formula, symmetry, functional, d_NN(P–P) [Å], d_NN(Ag–P) [Å], d_NN(Ba–P) [Å]
Ba2AgP2, C2/m, r2SCAN+rVV10, 2.26, 2.53, 3.25